{"formula": "Si", "case": "chlorine interstitial defect next to carbon at a substitutional site, charge -1, Cs but nearly C3v symmetry, atom: the defect's Cl, with 1 Si and 1 C as neighbours", "xc": "r2SCAN meta-GGA", "highest single-atom vibrational wavenumber with all other atoms frozen [cm-1]": 438, "middle principal Einstein frequency of the atom with the rest of the lattice held fixed [cm-1]": 92, "Einstein-oscillator wavenumber ν̃_E for one atom vibrating along its axis of smallest force constant in an otherwise rigid lattice [cm-1]": 91}
{"formula": "loss of F⁻ from SnF₂(OH) on gas-phase electron attachment to leave neutral SnF(OH)", "xc": "B2GP-PLYP-D3(BJ)//ωB97X-D3(BJ)", "remark": "not checked against measurements", "0 K thermochemical limit for the reaction [eV]": -0.76}
{"formula": "gas-phase EI fragmentation pathway CoI(CO)₃ + e⁻ → Co(CO)₃ + I⁺ + 2e⁻", "xc": "B2GP-PLYP-D3(BJ)//ωB97X-D3(BJ)", "remark": "not checked against measurements; includes a large, rough spin-orbit shift; a ground state's spin is unsure; spin-contaminated", "0 K thermochemical limit for the reaction [eV]": 12.96}
{"formula": "aqueous-phase reaction between HBr and Ta(O)(OH)₂(OTa(O)(OH)₂) producing Ta(O)Br(OH)₂ and Ta(O)(OH)₃", "case": "1 mol dm⁻³ in pure water, undissociated forms, no explicit solvent", "xc": "ωB97M-V/C-PCM//B3LYP-D4", "remark": "checked against only a few measurements", "ΔrG(25 °C) [kJ/mol]": -8.7}
{"formula": "single gas-phase pair of neutral S and Ca atoms", "case": "lowest electronic state found, unrestricted calculation", "xc": "scalar-relativistic r2SCAN", "difference between the numbers of majority- and minority-spin electrons at 0.45 Å": 2, "difference between the numbers of majority- and minority-spin electrons at 0.5 Å": 2, "difference between the numbers of majority- and minority-spin electrons at 0.6 Å": 2, "difference between the numbers of majority- and minority-spin electrons at 0.7 Å": 4, "difference between the numbers of majority- and minority-spin electrons at 0.9 Å": 2, "difference between the numbers of majority- and minority-spin electrons at 1 Å": 2}
{"formula": "low-density a-InGaZnO₄ model with ρ = 5.24 g·cm⁻³", "case": "O atom (neighbours Ga at 1.89 Å (which has 4 O), Zn at 1.89 Å (2 O), Zn at 1.97 Å (4 O); 3.33 Å from the defect) at an O vacancy (charge +1; the missing O was bonded to 2 In and 1 Zn; nearest metals Zn at 1.9 Å, In at 2.3 Å, In at 2.5 Å, Ga at 3.1 Å and Ga at 3.8 Å)", "xc": "LAK on r2SCAN geometries", "remark": "a learned potential made the glass; this form is never the stable one in HSE06", "s-projected atomic spin population (PAW sphere) [electrons]": 0.006, "p-orbital spin population in the atom's PAW sphere [electrons]": 0.047}
{"formula": "vapor-phase abstraction reaction of Ga(CH₃)₃ with hydrogen atoms producing Ga(CH₂)(CH₃)₂ and H₂", "xc": "transition-state theory with Eckart tunneling on r2SCAN-D4//ωB97X-D3(BJ)", "common logarithm of the high-pressure limiting rate coefficient in cm³ molecule⁻¹ s⁻¹ at 100 °C": -10.8, "common logarithm of the high-pressure limiting rate coefficient in cm³ molecule⁻¹ s⁻¹ at 200 °C": -10.7, "common logarithm of the high-pressure limiting rate coefficient in cm³ molecule⁻¹ s⁻¹ at 300 °C": -10.6, "common logarithm of the high-pressure limiting rate coefficient in cm³ molecule⁻¹ s⁻¹ at 400 °C": -10.5}
{"formula": "Rh₂Si", "sg": "Pnma, #62", "case": "off-center C on the Si site", "xc": "LAK + defect scattering theory", "remark": "not checked against measurements", "Δρ0,avg/c in the dilute limit [μΩ cm per at.%]": 40.2}